Simulation summary

Q: What does r2SCAN give for Mg diffusion in bulk bcc Mo (remark: this method missed its lab check)?
A: The migration barrier of the pair of substitutional Mg and a vacancy on Mo sites is 1.40 eV.